1. α-As<sub>2</sub>Te<sub>3</sub> in No. 12, substitutional Ge on the As site, 4i Wyckoff site, 6 Te neighbours, mean distance 2.87 Å: r²SCAN+rVV10 with HSE06 band edges (remark: a further charge may be stable; this method missed its lab check) highest stable charge 1 e, lowest stable charge -1 e
2. AlH(N(CH3)2)2 adsorbed on Al-terminated γ-TiAl(110): rev-vdW-DF2 Al-H bond length within the adsorbate 1.76 Å
3. N-N bond scission in adsorbed N<sub>2</sub> to give 2 N* on Mo(110) precovered by 10.7 O nm⁻², slab cell with a surface area of 1.12 nm²: rev-vdW-DF2 (remark: this method missed its lab check on clean surfaces' barriers; the layer rearranges into a higher form than its reference, and a lower one may exist; the layer has a lower arrangement that the search missed; the barrier may be far too high, as the path may not begin at the reactant's lowest pose) reverse activation barrier from the separately adsorbed products 3.69 eV
4. aqueous-phase scission of the silicon–oxygen bond in Si(OH)<sub>2</sub>F-OSi(OH)<sub>3</sub> (a molecular model for SiO<sub>2</sub>) by NH<sub>3</sub>, 3 additional explicit water molecules, 1 M etchant, associative mechanism: ωB97M-V/C-PCM//B3LYP-D4 (remark: this method missed its lab check; the change with temperature is unreliable) log10 of the Eyring rate per bond in s⁻¹ (80 °C, 1 mol/L of etchant) -2.7
5. amorphous oxide with a metal composition of In:Ga:Zn = 2:1:1, H on metal at an O vacancy holding two H (charge +2): LAK on r²SCAN geometries (remark: such values missed their lab check, which had only other elements; a learned potential made the glass; some sites include a lasting rearrangement of the glass) size of the quadrupole coupling C_Q of ²H (mean over 7 sites) 0.053 MHz, size of the quadrupole coupling C_Q of ²H (lowest of 7 sites) 0.027 MHz, size of the quadrupole coupling C_Q of ²H (highest of 7 sites) 0.086 MHz, scatter (1σ) of the size of the quadrupole coupling C_Q of ²H (over 7 sites) 0.025 MHz
6. aqueous [Cu(C2H3N3)(H2O)2]⁺, T-shaped, singlet, ligand bound by 1 ring N, protonated at ring N; ligand, in any protonation state: 1,2,3-triazole: B3LYP-D4/C-PCM with no outer waters bond length from Cu to the ligand's ring N 1.917 Å, shortest bond length from Cu to water 1.960 Å, longest bond length from Cu to water 2.338 Å
7. single In atom adsorbed on a suspended h-BN monolayer: rev-vdW-DF2 (remark: such values missed their lab check) transition level above valence band (+1/0) 1.75 eV, transition level relative to the vacuum level (+1/0) -4.22 eV
8. reaction AlH2(acac)* → AlH(acac)* + H* on Al-terminated RuAl(100), acac: acetylacetonate: harmonic transition-state theory on optB88-vdW//rev-vdW-DF2 (remark: the same calculation in rev-vdW-DF2 missed its lab check on barriers) log10 of the forward rate constant in s⁻¹ (200 °C) 7.8, log10 of the forward rate constant in s⁻¹ (300 °C) 8.8, log10 of the forward rate constant in s⁻¹ (400 °C) 9.5, log10 of the backward rate constant in s⁻¹ (300 °C, per site at unit coverages) 9.9, log10 of the reaction probability per collision from the gas (300 °C) 0.0
9. RuCp2 adsorbed on amorphous SiO2 with 4.1 Si-CH3 per nm², coverage 0.69 per nm², intact: RPA+rSE@PBEsol//r²SCAN+rVV10 (remark: not checked against measurements; one small patch, and a learned potential made the glass) adsorption energy (negative if bound) -0.49 eV
10. Cu in No. 225, indium impurity atom on the (100) facet, substitutional In on a step-edge Cu site of unreconstructed vicinal (9 -1 1), 11.4 Å wide terraces, one In every 7.6 Å along the [011] step direction: DFT (PBEsol) (remark: converged only to about 0.04 eV) change in the work function from the clean surface's -0.03 eV
11. amorphous oxide with a metal composition of In:Ga:Zn = 5:1:3, Ga atom (neighbours O at 1.82, 1.86 and 1.87 Å; nearest metal Zn at 2.63 Å; 1.84 Å from the defect) with the most spin in its sphere at an O vacancy (charge +1; the missing O was bonded to 2 In, 1 Ga and 1 Zn; nearest metals Ga at 1.8 Å, Zn at 2.0 Å, In at 2.5 Å, In at 3.0 Å and Ga at 3.5 Å): r2SCAN meta-GGA (remark: not checked against measurements; a learned potential made the glass; this method's Ga and In couplings were 30 to 70% too small in two measured radicals; the isotropic part lacks core polarization; this form is never the stable one in HSE06) isotropic ⁶⁹Ga hyperfine coupling 1294 MHz, principal ⁶⁹Ga hyperfine value (smallest in size) 1221 MHz, principal ⁶⁹Ga hyperfine value (middle in size) 1222 MHz, principal ⁶⁹Ga hyperfine value (largest in size) 1438 MHz
12. amorphous In-Ga oxide (In:Ga = 1:2), O atom (bonded to 3 Ga; 3.47 Å from the defect) at an O vacancy holding two H (charge +2; as one H on metal and a hydroxyl; the missing O was bonded to 4 Ga; nearest metals Ga at 1.8 Å, Ga at 2.0 Å, Ga at 2.2 Å, Ga at 2.2 Å and Ga at 3.3 Å): r2SCAN meta-GGA (remark: such values missed their lab check; a learned potential made the glass) quadrupole coupling C_Q of ¹⁷O 5.85 MHz, field-gradient asymmetry η 0.40
13. NiSi(010) (clean surface, Pnma indexing, b = shortest axis), surface Si atom (bonded to 4 Ni and Si, and to Cl of the adsorbate; 0.1 Å above the adsorbate-free surface's top heavy atom) beside adsorbed atomic Cl, adsorbed at an areal density of 0.89/nm²: r²SCAN ΔSCF on r²SCAN+rVV10 geometries (remark: its lab check passed, but had no case like this; the thin slab distorts; the surface is metastable, as it has a lower form) core-level Si 2p3/2 binding energy (from the Fermi level, calibrated to one measured line) 99.86 eV, core-level Si 2p3/2 binding-energy shift (relative to the substrate's own line) 0.29 eV, initial-state part of the Si 2p3/2 shift (relative to the substrate's own line) 0.20 eV, final-state (screening) part of the Si 2p3/2 shift (relative to the substrate's own line) 0.09 eV
14. F–Cd pair (neutral atoms, isolated), state: lowest found, energy reference: free atoms: scalar-relativistic MP2 (remark: not checked against measurements) interaction energy (1.1 Å apart) 41.03 eV, interaction energy (1.2 Å apart) 24.09 eV, interaction energy (1.3 Å apart) 13.30 eV, interaction energy (1.4 Å apart) 6.544 eV, interaction energy (1.5 Å apart) 2.394 eV, interaction energy (1.6 Å apart) -0.083 eV
15. reaction of [Zr(OH)<sub>4</sub>(H<sub>2</sub>O)<sub>2</sub>] with C<sub>5</sub>H<sub>8</sub>O<sub>2</sub> in water to give [Zr(C<sub>5</sub>H<sub>7</sub>O<sub>2</sub>)(OH)<sub>3</sub>(H<sub>2</sub>O)] and 2 H<sub>2</sub>O, ligand, in any protonation state: acetylacetonate: DLPNO-CCSD(T)/CBS//B3LYP-D4 plus ωB97M-V/SMD solvation with no outer waters (remark: not checked against measurements, and ωB97M-V/SMD's mean absolute error on binding constants is 8.1 log units) log10 of the equilibrium constant at 25 °C 7.1
16. bare NiAl(110), reaction H2 → H* + H*, 0.92 nm² cell: RPBE//r²SCAN+rVV10 (remark: r2SCAN+rVV10 missed its lab check on barriers) activation barrier (from the adsorbed state) 0.13 eV, transition-state energy (relative to the separated reactants) 0.43 eV
17. InGaZnO<sub>4</sub> (amorphous, low density, 4.75 g/cm³), In atom (bonded to 5 O and 1 H; to 5 O without the defect; 2.04 Å from the defect) at an O vacancy holding two H (charge 0; as two H on metals; the missing O was bonded to 2 In and 1 Ga; nearest metals Ga at 1.7 Å, In at 2.0 Å, In at 2.4 Å, Ga at 3.3 Å and Zn at 3.8 Å): r2SCAN meta-GGA (remark: not checked against measurements; a learned potential made the glass; with the core hole its sign may differ) initial-state In 1s binding-energy shift (relative to its element's mean in the defect-free film) 0.09 eV, initial-state In 1s binding-energy shift (relative to the same atom without the defect) -0.19 eV
18. P42/nmc-phase ZrO<sub>2</sub> whose cation sites are 6.25% Ga and whose O sites are 1.56% vacant, the vacancies compensating the dopant, on a (001) polar-phase template at -2% epitaxial strain, in its own energetically favored orientation, one Zr<sub>30</sub>Ga<sub>2</sub>O<sub>63</sub> quasirandom configuration: DFT-LDA (remark: the same calculation in r2SCAN+rVV10 missed its lab check) mean static permittivity (at fixed strain) 32.3, static permittivity normal to the film (at fixed strain, with its fourfold axis in the film's plane) 37.3, lowest principal static permittivity (at fixed strain) 21.7, middle principal static permittivity (at fixed strain) 37.1, highest principal static permittivity (at fixed strain) 38.1
19. clean Si<sub>0.5</sub>Ge<sub>0.5</sub>(100)-p(2×2) with buckled dimers, reaction Si2H6 → SiH3* + SiH3*, in-plane cell area 1.22 nm²: HSE06-D3(BJ)//r²SCAN+rVV10 (remark: not checked against measurements; one random arrangement of the alloy) reaction energy (from the separated reactants to the adsorbed products) -2.36 eV
20. single Ta atom on defective monolayer h-BN (free-standing, single N vacancy), as adsorbed, incident from above: r²SCAN+rVV10 Bader charge of Ta 0.56 e, Hirshfeld moment of Ta 0.00 μB, net spin moment 0 μB, shortest Ta-B distance 2.17 Å
21. Al<sub>4</sub>Ca in No. 139, Ca self-interstitial, Ca-Ca dumbbell on the Ca site, approximately along ⟨001⟩: r2SCAN meta-GGA relaxation volume (125-site supercell) 33.7 Å³
22. epsilon-NTi<sub>2</sub>: RPBE + Boltzmann transport (remark: the same calculation in r2SCAN missed its lab check) phonon-limited resistivity at 673 K (along a) 101 μΩ cm, phonon-limited resistivity at 673 K (along c) 37.7 μΩ cm, phonon-limited resistivity at 673 K (averaged over directions) 64.7 μΩ cm
23. antipolar Pbca phase of HfO<sub>2</sub> with 12.5% of the cations replaced by Al, another 6.25% by Ge and 3.12% of the O atoms removed for charge compensation, cell and ions relaxed to zero stress, single Hf<sub>26</sub>Al<sub>4</sub>Ge<sub>2</sub>O<sub>62</sub> SQS cell: r2SCAN meta-GGA (remark: not checked against measurements) shortest edge of the pseudocubic cell 5.000 Å, middle edge of the pseudocubic cell 5.037 Å, longest edge of the pseudocubic cell 5.145 Å
24. the aqueous cleavage of the Si-N bond of Si(NH2)2(OH)-NHSiH3 (a cluster model of silicon nitride) by H3PO4 with H3O⁺, 3 further explicit waters, etchant at 1 mol/L, its parts already together, associative path: ωB97M-V/C-PCM//B3LYP-D4 (remark: this method missed its lab check; no saddle was found, so a constrained structure stands in for it) Gibbs energy of the fourth transition state relative to the separated reactants (Si-N breaks, 25 °C) -50.3 kJ/mol
25. transition state in the aqueous cleavage of the In-N bond of [In(OH)3-NH2]⁻ (a cluster model of InN in an alkali) by water, 3 further explicit waters, in pure water, hydrolysis; at this point: In-N breaks: B3LYP-D4/C-PCM In-N distance (bond to the leaving group) 3.148 Å, magnitude of the imaginary frequency 119 cm-1
26. gaseous Zn(dmae)2, name: bis(2-dimethylaminoethoxo)zinc: ωB97M-V//ωB97X-D3(BJ) O 2p share of the orbital emptied by vertical ionization 74 %, H 1s share of the orbital emptied by vertical ionization 12 %, C 2p share of the orbital emptied by vertical ionization 5 %, N 2p share of the orbital emptied by vertical ionization 4 %, root-mean-square radius of the orbital emptied by vertical ionization 1.9 Å
27. CoSi<sub>2</sub> in No. 225, fluorite phase, constant 2 GPa hydrostatic tensile prestress, uniaxial tension along [111] with all other stresses relaxed, stress and strain measured from the prestressed state: r2SCAN meta-GGA (remark: the structure may change to another form before the highest stress) transverse strain (perpendicular to the load and to [1-10], at 22.5% tensile strain) -4.9 %
28. SiH2(NHtBu)2 adsorbed on hydroxylated monoclinic HfO2(-111), with 2.3 terminal OH, 2.3 bridging OH and 2.3 H2O per nm², intact molecule, surface coverage 0.76 nm^-2: RPBE-D3//r²SCAN+rVV10 (remark: not checked against measurements) adsorption energy (negative if bound) -1.12 eV
29. AlH(Me-amd)* decomposition to AlH* and Me-amd* on Rh(111), Me-amd: N,N'-dimethylacetamidinate: optB88-vdW//rev-vdW-DF2 (remark: the same calculation in rev-vdW-DF2 missed its lab check; DFT didn't follow the whole path) activation barrier from the adsorbed reactant 0.77 eV
30. Pca2₁ ZrO<sub>2</sub> with 12.5% Fe on cation sites, compensated by vacancies on 3.12% of O sites, cell and ions relaxed to zero stress, single Zr<sub>28</sub>Fe<sub>4</sub>O<sub>62</sub> SQS cell, single-domain state, 1 along the long axis, 3 along P measured from the fluorite phase: DFT (PBEsol) (remark: not checked against measurements) elastic constant C11 290 GPa, elastic constant C22 330 GPa, elastic constant C33 335 GPa, elastic constant C23 115 GPa, elastic constant C13 90 GPa, elastic constant C12 116 GPa
31. Si(001)-(2×1) surface terminated with hydrogen except at the reaction site, band of the Ge-H stretch of GeH bonded to Ge and two Si (one mode per cell) at the reacting site after the step SiH3CH3(g) → SiH2CH3* + H* (at the two atoms of one dimer (bare Ge and bare Ge)), 2.4 nm² per periodic cell: DFT (PBEsol) (remark: not checked against measurements; the product may have lower forms) infrared intensity (per cell, field normal to the surface) 20 km/mol
32. hexagonal La2O3 in P-3m1, Mn on La's site, in its lowest form at each charge: DD-r²SCAN (remark: the supercell may bias an open shell's anisotropy; not checked against measurements) slope of the formation energy with tensile biaxial strain in the (001) plane (charge 0) -3 meV/%, slope of the formation energy with tensile strain under uniaxial stress along [100] (charge 0, minimum over orientations) -41 meV/%, slope of the formation energy with tensile strain under uniaxial stress along [100] (charge 0, maximum over orientations) 21 meV/%